Calculated properties

| formula | symmetry | case | functional | remark | surface energy [J m-2] |
|---|---|---|---|---|---|
| MoAs (molybdenum monoarsenide) | P-6m2 | (10-11) surface plane | r²SCAN | - | 1.60 |
| (1 0 3)-oriented Ag3InGa2Se6 surface | I-4 | - | r2SCAN+rVV10 | - | 0.48 |
| AgBi3Te5 | P3m1 | (01-12) surface | r2SCAN+rVV10 | may be polar | 0.47 |
| (0001)-oriented hexagonal Laves phase HoOs2 surface | - | - | r²SCAN | - | 2.29 |